Calculated properties

At the r2SCAN level, Y₂TeO₆ in P2₁/c, No. 14 shows a n(Y 4d) per atom summed over filled states of 1.1, a DOS-weighted average of E − E_VBM over occupied Y 4d states of -2.47 eV, a n(Te 5s) per atom summed over filled states of 0.7, a DOS-weighted average of E − E_VBM over occupied Te 5s states of -8.68 eV, a n(Te 5p) per atom summed over filled states of 1.2 and a DOS-weighted average of E − E_VBM over occupied Te 5p states of -4.93 eV. At the r2SCAN level, Ti₃SnCN in P3̄m1, No. 164 shows a L* of 76, a CIELAB a* (+ red, − green) of 3, a yellowness (b*) of 2 and a CIE 1976 a,b chroma of 4. According to r2SCAN, Sr₃Cu₂Ag₄ in C2/m, No. 12 has a partial DOS of Sr 4d states at E_F per eV and Sr atom of 0.42, a partial DOS of Cu 3d states at E_F per eV and Cu atom of 0.051 and a partial DOS of Ag 4d states at E_F per eV and Ag atom of 0.027. According to r2SCAN+rVV10, Cs₂Se₅ in C2/m, No. 12 has a smallest selenium–selenium separation d_min of 2.35 Å and a nearest-neighbour Cs–Se distance of 3.65 Å. According to r2SCAN, BaPd₂AuP in P4/nmm, No. 129 has an electric field gradient V_zz at Ba of -5.48 ×10²¹ V/m², an EFG asymmetry (Ba) of 0.00, a Ba quadrupolar coupling constant C_Q (absolute value) of 31.2 MHz, a highest zero-field quadrupole resonance frequency of the Ba nuclei of 15.6 MHz, an electric field gradient V_zz at P of 7.11 ×10²¹ V/m² and an EFG asymmetry (P) of 0.00. According to r2SCAN+U, NiSnF₆ in R3̄, No. 148 has a basal-plane hole effective mass of 48 m_0. According to r2SCAN, CaMgPtGa in C2/m, No. 12 has an absorption cross section per particle volume (C_abs/V) for a small sphere immersed in water, 400 to 700 nm of 25 μm²/μm³ and an absorption cross section per particle volume (C_abs/V) for a small sphere immersed in water, 700 to 1350 nm of 5.2 μm²/μm³. At the r2SCAN level, SrCu₃P₂ in C2/m, No. 12 shows a n(Cu 3d) per atom summed over filled states of 9.7, a copper 3d band centre (filled states only, Fermi level at zero) of -3.41 eV, a n(P 3p) per atom summed over filled states of 4.3 and a phosphorus 3p band centre (filled states only, Fermi level at zero) of -3.93 eV. At the r2SCAN level, Ca4AgAuN in Cmcm shows a bare intraband plasma frequency ħω_p of 2.84 eV, a minimum unscreened ħω_p over polarizations of 2.54 eV, a lowest plasmon frequency of 7.04 eV, a solar absorptance α_s (opaque) of 50 %, a visible light transmittance of a 10 nm film of 51 % and an energy width ΔE of the hyperbolic window of 0.00 eV. At the r2SCAN level, Sc₃Cu₂Ga₉ in Immm, No. 71 shows a smallest gallium–gallium separation d_min of 2.44 Å, a nearest-neighbour Cu–Ga distance of 2.46 Å and a nearest-neighbour Sc–Ga distance of 2.94 Å. At the r2SCAN+rVV10 level, C13H12N4O7 in P-1 shows a smallest carbon–carbon separation d_min of 1.37 Å. According to r2SCAN, CePdSn in Pnma has a max. atomic-sphere spin moment m_s of 0.97 μB and a ΔE (lowest non-altermagnetic order minus lowest altermagnetic order) of -6.0 meV per magnetic atom. At the r2SCAN level, Sr₂RhPt₃Zn₄ in P4̄m2, No. 115 shows an imaginary dielectric function ε_2 (interband only) at 0.5 eV of 45, an imaginary dielectric function ε_2 (interband only) at 0.75 eV of 35, an imaginary dielectric function ε_2 (interband only) at 1 eV of 36, an imaginary dielectric function ε_2 (interband only) at 1.25 eV of 30, an imaginary dielectric function ε_2 (interband only) at 1.5 eV of 26 and an imaginary dielectric function ε_2 (interband only) at 2 eV of 19. At the r2SCAN level, BaSeO₃ (barium selenite) in R3c, No. 161 shows a formation energy per atom of -2.0 eV/atom. In experiments on BaSeO3 (P21/m), the formation enthalpy is -249.31 kcal/mol, or -2.1622 eV/atom (298 K, reaction calorimetry). According to r2SCAN, Mg₆CrVO₈ in P4/mmm, No. 123 has an average chromium spin moment with its induced spin polarisation included of 3.86 μB and an average vanadium spin moment with its induced spin polarisation included of 2.87 μB. According to r2SCAN with spin–orbit coupling, BaHf(BO3)2 in R-3c has a spin splitting ΔE_VB of 0.00 meV, a valence-band linear Rashba/Dresselhaus spin-splitting coefficient of 0.00 eV Å, a spin splitting of the conduction band of 0.00 meV and a conduction-band spin-splitting coefficient α of 0.00 eV Å. At the r2SCAN level, La₂CuGa₃Al₄ in P4̄m2, No. 115 shows an imaginary dielectric function ε_2 (interband only) at 0.5 eV of 75, an imaginary dielectric function ε_2 (interband only) at 0.75 eV of 51, an imaginary dielectric function ε_2 (interband only) at 1 eV of 47, an imaginary dielectric function ε_2 (interband only) at 1.25 eV of 38, an imaginary dielectric function ε_2 (interband only) at 1.5 eV of 31 and an imaginary dielectric function ε_2 (interband only) at 2 eV of 27. At the r2SCAN+rVV10 level, La4BiTe2S in P2/m shows an electric field gradient V_zz at Bi of 2.19 ×10²¹ V/m², an EFG asymmetry (Bi) of 0.01, a Bi quadrupolar coupling constant C_Q (absolute value) of 22.3 MHz, a highest zero-field quadrupole resonance frequency of the Bi nuclei of 3.72 MHz, an electric field gradient V_zz at S of -0.59 ×10²¹ V/m² and an EFG asymmetry (S) of 0.04. At the r2SCAN level, Sc₃Ni₄Ga₂ in C2/m, No. 12 shows an electric field gradient V_zz at Ga of 11.5 ×10²¹ V/m², an EFG asymmetry (Ga) of 0.19, a Ga quadrupolar coupling constant C_Q (absolute value) of 47.4 MHz and a highest zero-field quadrupole resonance frequency of the Ga nuclei of 23.9 MHz. According to r2SCAN+rVV10, Ba₆AlSb₂ in P6̄2m, No. 189 has a DOS at E_F with SOC of 0.57 per eV per atom. According to r2SCAN, HfPdAu in P4/nmm, No. 129 has a L* of 71, a CIELAB a* (+ red, − green) of -1, a yellowness (b*) of -3 and a CIE 1976 a,b chroma of 3. According to HSE06, Na2ZnPd2O6 in C2/m has a calculated band gap E_g of 3.0 eV. At the r2SCAN level, V₅WCr₆ in Cmmm, No. 65 shows a local magnetic moment on W of -0.45 μB. At the r2SCAN+rVV10 level, C₉H₁₀N₄O₂ in P1̄, No. 2 shows a hole effective mass at 6° from the a axis of 2.0 m_0 and an effective mass of holes at 17° to the c-axis of 10 m_0.